DFT results

Compound  Symmetry  System  Theory  Result
BiHfSrKO$_{6}$  F$\bar{4}$3m  +1.5% biaxial strain parallel to (111)  PBE0@PBE  calculated smallest direct gap 3.397 eV
Hg$_{2}$SeTe  P3m1  fixed Cd$_{2}$SeTe cell  PBE0  calculated band-gap energy 0.00 eV
B2 silver fluoride  -  +1% biaxial strain parallel to (001)  PET-OMat-S (machine-learned potential)  strain energy E$_{s}$ 0.851 meV/atom; ⟨σ$_{∥}$⟩ (tension positive) 1.036 GPa
Al$_{3}$AsSb$_{2}$  Cm  -  DFT-r2SCAN  ΔH$_{f}$ -0.35 eV atom⁻¹